Simulation summary

* Ga4InCu3Ca2 in P-4m2, No. 115, neutral In_Ca center, 30-atom cell, μi = μi(pure element): DFT (r2SCAN) energy of formation 2.5 eV
* BiPd2Ba5 in Fmmm, No. 69, neutral Pd_i center, 32-atom cell, μi = μi(pure element): DFT (r2SCAN) energy of formation -0.1 eV
* SnZrS2Te2 in P-3m1, No. 164, neutral S_Sn center, 24-atom cell, μi = μi(pure element): PET-OMat-S (machine-learned potential) (remark: doubtful: it includes the strain energy of another functional's geometry) energy of formation 0.9 eV
* AlIn5P5As in Cm, No. 8, neutral Al_In center (site 5 of 5), 36-atom cell, μi = μi(pure element): SevenNet-l3i5 (machine-learned potential) energy of formation -0.6 eV